Simulation summary

Compound; Symmetry; System; Theory; Remark; Result
Mo vacancy–H adatom complex in freestanding monolayer 2H-MoS₂; -; -; dielectric-dependent range-separated hybrid r2SCAN; such values missed their lab check; "trap level Et − Ev (1-/2-) 2.59 eV; trap depth Ec − Et (1-/2-) 0.16 eV; (-1/-2) transition level referenced to vacuum -4.07 eV"
3C-SiC; F-43m; interstitial H, in its lowest form at each charge; DD-r2SCAN; not checked against measurements; "trap level Et − Ev (1+/1-) 1.86 eV; shift per unit pressure of the (+1/-1) defect level measured from the valence band edge, ET − EV 2 meV/GPa; rate of change with pressure of EC − ET for the (+1/-1) level -4 meV/GPa"
alpha-TeO₂; P4₁2₁2; Cuᵢ; G₀W₀@r2SCAN + r2SCAN relaxation energies; "a lower state may be missing; less sure for a partly filled d or f shell; the host's gap may be too narrow; not converged with the cell's size; not checked against measurements"; "trap level Et − Ev (2+/1+) 1.88 eV; trap level Et − Ev (1+/1-) 3.16 eV"
rutile TiO₂; -; Auᵢ; HSE; "a lower state may be missing; spin-orbit coupling matters here, and is left out; less sure for a partly filled d or f shell; an unsure finite-size correction; the host's gap is unsure; this method missed its lab check"; "trap level Et − Ev (5+/3+) 1.34 eV; trap depth Ec − Et (5+/3+) 2.07 eV"
N_O defect in a-Ga-Zn-O (Ga/Zn = 1/2); -; in place of an O atom that had two Ga neighbors at 1.83 and 1.85 Å and one Zn neighbor at 1.99 Å; HSE; "a learned potential made the glass; not checked against measurements, and a related check on crystals missed; one site in one model"; trap level Et − Ev (1+/1-) 1.22 eV
adatom of Au on free-standing puckered monolayer SnSe; -; -; r2SCAN+rVV10 with spin–orbit coupling; "the same atoms are lower as another defect; an unsure charge correction; such values missed their lab check"; "trap level Et − Ev (1-/2-) 1.79 eV; trap depth Ec − Et (1-/2-) -0.48 eV; (-1/-2) transition level referenced to vacuum -2.86 eV"
diamond cubic Si; Fd-3m; interstitial B; r2SCAN with HSE06 band edges; "a lower state may be missing; the guest may have taken a host atom's site"; "trap level Et − Ev (1+/1-) 0.95 eV; trap depth Ec − Et (1+/1-) 0.19 eV"
Te on S's site in free-standing monolayer 1T-SnS2; -; -; dielectric-dependent range-separated hybrid r2SCAN; such values missed their lab check; "trap level Et − Ev (2+/0) 0.83 eV; trap depth Ec − Et (2+/0) 2.75 eV; (+2/0) transition level referenced to vacuum -7.20 eV"
cubic SrTiO₃; Pm3̄m; Cu_Sr; G₀W₀@r2SCAN + r2SCAN relaxation energies; "less sure for a partly filled d or f shell; the host's gap is unsure; a doubtful quasiparticle; not converged with the cell's size; not checked against measurements"; trap level Et − Ev (0/1-) 2.69 eV
β-Si₃N₄; -; Vac_N, N site surrounded by 3 Si atoms averaging 1.74 Å away, m_tot(q = -1) = 0 μB, m_tot(q = -2) = 1 μB, q = -2 not in its ground-state configuration; r²SCAN; this method missed its lab check; "trap level Et − Ev (1-/2-) 4.32 eV; trap depth Ec − Et (1-/2-) 0.67 eV"
hexagonal La₂O₃; P3̄m1; C_La, energetically preferred configuration in each charge state; HSE; "the same atoms are lower as another defect; not checked against measurements"; "trap level Et − Ev (1+/3-) 4.06 eV; shift per unit pressure of the (+1/-3) defect level measured from the valence band edge, ET − EV 30 meV/GPa; rate of change with pressure of EC − ET for the (+1/-3) level -25 meV/GPa"
ZnTe; -; Moᵢ; HSE; "a lower state may be missing; spin-orbit coupling matters here, and is left out; less sure for a partly filled d or f shell; this method missed its lab check"; "trap level Et − Ev (2+/1+) 0.75 eV; trap depth Ec − Et (2+/1+) 1.58 eV; trap level Et − Ev (1+/0) 1.39 eV; trap depth Ec − Et (1+/0) 0.93 eV"
GaP; -; Zn_Ga-O_P pair, overall spin moment 1 μB when the defect charge is -1, 0 μB when it is -2; HISS; "one charge is never the lowest (negative U); the pair isn't bound at some charges; this method missed its lab check"; "trap level Et − Ev (1-/2-) 2.21 eV; trap depth Ec − Et (1-/2-) 0.33 eV"
α-quartz SiO₂; -; Hᵢ-Mg_Si pair, total magnetic moment 0 μB for q = +1 and 1 μB for q = 0, metastable configuration at q = 0; r²SCAN; "it has rearranged away from the named sites; this method missed its lab check"; "trap level Et − Ev (1+/0) 0.67 eV; trap depth Ec − Et (1+/0) 5.94 eV"
added Cu atom in a-WO₃; -; averaged over the lowest-energy site in each cell; HSE06 on r2SCAN geometries; "not checked against measurements; a learned potential made the glass"; trap level Et − Ev (2+/1+) 3.00 eV
h-BN; P63/mmc; interstitial O; G₀W₀@r2SCAN + r2SCAN+rVV10 relaxation energies; "a lower state may be missing; the host's gap may be too narrow; not converged with the cell's size; not checked against measurements"; "trap level Et − Ev (0/1-) 2.92 eV; trap level Et − Ev (1-/2-) 2.93 eV"
N_O in amorphous In-Ga-Zn-O (In:Ga:Zn = 2:2:1); -; O site originally coordinated by Ga (1.84 Å), Zn (2.02 Å) and In (2.09 Å); r²SCAN; "a learned potential made the glass; not checked against measurements, and a related check on crystals missed; one site in one model"; trap level Et − Ev (1+/1-) 0.88 eV
B₄C; Cm; Crᵢ; HSE; "a lower state may be missing; less sure for a partly filled d or f shell; the host's gap may be too narrow; this method missed its lab check"; "trap level Et − Ev (2+/1+) 1.18 eV; trap depth Ec − Et (2+/1+) 2.62 eV; trap level Et − Ev (1+/0) 1.95 eV; trap depth Ec − Et (1+/0) 1.85 eV; trap level Et − Ev (0/1-) 2.91 eV; trap depth Ec − Et (0/1-) 0.88 eV"
O_i in a-In-Ga-Zn-O (In:Ga:Zn = 2:1:2); -; at a site where it rests at charge 0 as a peroxide ion, with O bonded to Ga at 2.12 Å, In at 2.23 Å, and O bonded to Ga at 1.94 Å, Zn at 1.97 Å; HSE; "a learned potential made the glass; not checked against measurements, and a related check on crystals missed; one site in one model"; trap level Et − Ev (0/2-) 1.70 eV
HfO2; Pca21; Si on Hf's site next to interstitial O, in its lowest form at each charge; r²SCAN; not checked against measurements; "trap level Et − Ev (0/2-) 1.42 eV; shift per unit pressure of the (0/-2) defect level measured from the valence band edge, ET − EV 12 meV/GPa; rate of change with pressure of EC − ET for the (0/-2) level -1 meV/GPa"
m-ZrO₂; -; N_O, Wyckoff position 4e, coordinated by 3 Zr and 1 O at an average distance of 2.21 Å; HSE; "an unsure finite-size correction; the carriers may be the host's own; a charge may not be stable; the host's gap may be too narrow; not checked against measurements"; "trap level Et − Ev (5+/4+) 0.63 eV; trap depth Ec − Et (5+/4+) 4.64 eV"
O_Sn defect in a free-standing SnO monolayer; -; -; HSE; "the same atoms are lower as another defect; such values missed their lab check"; "trap level Et − Ev (1-/2-) 2.00 eV; trap depth Ec − Et (1-/2-) 1.99 eV; (-1/-2) transition level referenced to vacuum -4.10 eV"
sapphire (Al₂O₃); -; Cuᵢ, energetically preferred configuration in each charge state; HSE; not checked against measurements; "trap level Et − Ev (3+/2+) 0.77 eV; shift per unit pressure of the (+3/+2) defect level measured from the valence band edge, ET − EV -14 meV/GPa; rate of change with pressure of EC − ET for the (+3/+2) level 66 meV/GPa"
zinc-blende BP; F4̄3m; Co_B; r2SCAN with HSE06 band edges; "less sure for a partly filled d or f shell; this method missed its lab check"; "trap level Et − Ev (1+/0) 0.75 eV; trap depth Ec − Et (1+/0) 1.22 eV; trap level Et − Ev (0/1-) 1.38 eV; trap depth Ec − Et (0/1-) 0.58 eV"